Computed values

At the DFT (LDA) level, Sc-doped wurtzite AlN with Sc on 4.17% of cation sites (fully relaxed, one Al46Sc2N48 SQS, uniform switching through the layered hexagonal (P6_3/mmc) structure) shows a spontaneous polarisation along c, taken as half the switched charge of 133.4 μC/cm².

At the r2SCAN+rVV10 level, Y-doped wurtzite Al0.75Sc0.25N with Y on 16.7% of cation sites ((0001) layer under equibiaxial strain of +1%, one Al28Sc12Y8N48 special quasi-random cell, domain-wall-free polarity inversion through the h-BN-like layered structure) shows a spontaneous polarisation along c, taken as half the switched charge of 93.1 μC/cm², a mean anion displacement between the two polarization states, relative to the cations of 0.940 Å and an average dynamical charge per anion along the switching path of -3.06 e.

At the DFT (LDA) level, wurtzite Al0.75Sc0.25N with Ga on 33.3% of the cation sites (stress-free, one quasi-random Al20Ga16Sc12N48 cell, uniform polarization reversal through the layered hexagonal structure) shows a spontaneous polarisation along c, taken as half the switched charge of 121.7 μC/cm².

At the DFT-PBEsol level, Sc-doped wurtzite AlN with Sc on 33.3% of cation sites ((0001) layer under equibiaxial strain of +1%, one Al32Sc16N48 special quasi-random cell, domain-wall-free polarity inversion through the h-BN-like layered structure) shows a spontaneous polarisation along c, taken as half the switched charge of 100.3 μC/cm².

According to DFT-PBEsol, Sc-doped wurtzite GaN with Sc on 16.7% of cation sites (fully relaxed, one Ga40Sc8N48 SQS, uniform switching through the layered hexagonal (P6_3/mmc) structure) has a spontaneous polarisation along c, taken as half the switched charge of 126.1 μC/cm².

According to DFT (r2SCAN), Ga-doped wurtzite Al0.83Sc0.17N with Ga on 16.7% of cation sites (fully relaxed, one Al32Sc8Ga8N48 SQS, uniform switching through the layered hexagonal (P6_3/mmc) structure) has a spontaneous polarisation along c, taken as half the switched charge of 124.8 μC/cm².

At the DFT (r2SCAN) level, HfO2 (Pca2₁) (stress-free, uniform polarization reversal through the tetragonal structure) shows a spontaneous polarisation along c, taken as half the switched charge of 52.2 μC/cm².

At the DFT-PBEsol level, B-doped wurtzite AlN with B on 16.7% of cation sites ((0001) layer under equibiaxial strain of +2%, one Al40B8N48 special quasi-random cell, domain-wall-free polarity inversion through the h-BN-like layered structure) shows a spontaneous polarisation along c, taken as half the switched charge of 133.0 μC/cm².

According to DFT-PBEsol, Ga-doped wurtzite Al0.67Sc0.33N with Ga on 8.33% of cation sites ((0001) layer under equibiaxial strain of +1%, one Al28Sc16Ga4N48 special quasi-random cell, domain-wall-free polarity inversion through the h-BN-like layered structure) has a spontaneous polarisation along c, taken as half the switched charge of 102.4 μC/cm².

At the r2SCAN+rVV10 level, wurtzite GaN with Sc on 29.2% of the cation sites (stress-free, one quasi-random Ga34Sc14N48 cell, uniform polarization reversal through the layered hexagonal structure) shows a spontaneous polarisation along c, taken as half the switched charge of 119.3 μC/cm², a mean anion displacement between the two polarization states, relative to the cations of 1.200 Å and an average dynamical charge per anion along the switching path of -3.01 e.

According to DFT-PBEsol, wurtzite GaN with Gd on 25% of the cation sites (stress-free, one quasi-random Ga36Gd12N48 cell, uniform polarization reversal through the layered hexagonal structure) has a spontaneous polarisation along c, taken as half the switched charge of 113.7 μC/cm².

According to r2SCAN+rVV10, Sc-doped wurtzite GaN with Sc on 25% of cation sites ((0001) layer under equibiaxial strain of -1%, one Ga36Sc12N48 special quasi-random cell, domain-wall-free polarity inversion through the h-BN-like layered structure) has a spontaneous polarisation along c, taken as half the switched charge of 126.1 μC/cm², a mean anion displacement between the two polarization states, relative to the cations of 1.263 Å and an average dynamical charge per anion along the switching path of -2.96 e.